We ran ωB97M-V/SMD//B3LYP-D4 on the first transition state for hydrolysis of the In-P bond of the InP cluster model In(OH)2(H2O)-PH2 in aqueous solution (no further explicit waters, etchant at 1 mol/L, hydrolysis; at this point: 2 H transfers) and found that its In-P Wiberg bond order (bond to the leaving group) is 0.70, its intrinsic atomic orbital charge on the central In is 1.45 e and its intrinsic atomic orbital charge on the leaving P is -0.07 e.